DFT results

amorphous Si₃N₄ surface with 4.3 NH₂ nm⁻² and 4.3 NH nm⁻², reaction C11H19O2* + H2 → Hthd + H* at a full inhibitor layer of 2,2,6,6-tetramethyl-3,5-heptanedione (enol) (bound by Hthd + NH2* → C11H19O2* + NH3; 1.7 per nm²), in-plane cell area 1.16 nm² / optB88-vdW//r2SCAN+rVV10 (remark: r2SCAN+rVV10 missed its lab check on layers' densities and losses; crowded by its periodic images; its edge-sharing tetrahedra may be unusually reactive; one patch of a glass that a learned potential made; the slab has a lower form) / transition-state energy (relative to the separated reactants): 1.86 eV / largest barrier from a minimum on the path itself: 1.75 eV
amorphous HfO₂ surface with an OH density of 6.7 nm⁻², reaction [C5H13O2Si]* + Ru(tmm)(CO)3 → [C5H13O2Si]Ru(tmm)(CO)2* + CO (Ru(tmm)(CO)3 = tricarbonyl(trimethylenemethane)ruthenium) at a full inhibitor layer of trimethoxy(propyl)silane (bound by Si(nPr)(OMe)3 + H* → SiC5H13O2* + CH4O; 2.5 per nm²), in-plane cell area 1.19 nm² / ωB97M-V//r2SCAN+rVV10 (remark: not checked against measurements; one patch of a glass that a learned potential made) / transition-state energy (relative to the separated reactants): 1.08 eV / activation barrier (from the adsorbed state): 1.67 eV / reaction energy (from the separated reactants to the adsorbed products): 0.80 eV / reaction energy (from the separated reactants to the separated products): 0.82 eV